First-principles data

[r2SCAN+U] RbNiF4 (P4/mbm): magnetic moment = 0.00 μB/atom
[r2SCAN] triclinic NaF2(BF4) (#2): magnetic moment = 0.00 μB/atom
[r2SCAN] orthorhombic SRO (SrRuO3) (#74): magnetic moment = 0.40 μB/atom; vs measured: SrRuO3 (perovskite): saturation moment per atom = 0.32 μB (approximate, ground state)
[r2SCAN] Mg7Cd3Tl4 (R3): magnetic moment = 0.00 μB/atom
[HSE06] rhombohedral CsTlF2 (#166): magnetic moment = 0.00 μB/atom
[r2SCAN] tetragonal SrPt2GeSi (#107): magnetic moment = 0.00 μB/atom
[r2SCAN+rVV10] orthorhombic MgVO3 (#63): magnetic moment = 0.00 μB/atom
[r2SCAN] tetragonal Os3Al4Ge2 (#123): magnetic moment = 0.00 μB/atom
[PBE] monoclinic zirconium monobromide (ZrBr) (#12): magnetic moment = 0.00 μB/atom
[PBE] orthorhombic Rb2Mn3S4 (#72): magnetic moment = 1.67 μB/atom
[r2SCAN] TiBe (Pm-3m): magnetic moment = 0.00 μB/atom
[r2SCAN] tetragonal CeNi2B2 (#139): magnetic moment = 0.21 μB/atom
[r2SCAN] orthorhombic Sr3PuN4 (#42): magnetic moment = 0.25 μB/atom
[r2SCAN+rVV10] rhombohedral K4SBr2 (#166): magnetic moment = 0.00 μB/atom
[r2SCAN] tetragonal HgMnF4 (#109): magnetic moment = 0.00 μB/atom
[r2SCAN] stannite CuZn2InSe4: magnetic moment = 0.00 μB/atom
[PBE0] trigonal NaCaAlF6 (#150): magnetic moment = 0.00 μB/atom
[r2SCAN+rVV10] orthorhombic Gd4BiO4Br (#65): magnetic moment = 0.00 μB/atom
[r2SCAN] CsNaAs2O6 (P1): magnetic moment = 0.00 μB/atom
[r2SCAN] triclinic NaMoSi2O6 (#2): magnetic moment = 0.20 μB/atom
[r2SCAN] rhombohedral Li3Sc3Nb2C4 (#166): magnetic moment = 0.06 μB/atom
[r2SCAN] orthorhombic LaTcO2N (#26): magnetic moment = 0.00 μB/atom
[rev-vdW-DF2] trigonal Li2Ba2LaN3 (#156): magnetic moment = 0.00 μB/atom
[r2SCAN+rVV10] tetragonal rubidium niobate (RbNbO3) (#99): magnetic moment = 0.00 μB/atom